Computed values

Zr$_4$Ga$_3$Ge (Pmma) was studied in r2SCAN, where its volume per atom equals 19.1 Å^3/atom.